At the DFT-HSE06 level, a substitutional Pt impurity at the Ti site (PtTi) in rutile TiO2 (charge +1, spin 1/2, about C1 symmetry, nucleus: Pt with 6 O at 1.90 to 1.99 Å, part of the defect, 1.9 Å from the atom with the most spin) (remark: transition-metal guests' couplings missed their lab check; the orbital term is left out, and may be large) shows a b(¹⁹⁵Pt) (A∥ = a_iso + 2b) of -143 MHz.